Calculated properties

At the AM05 level, rutile IrO₂ shows a magnetization M of 0.00 Bohr magnetons per atom.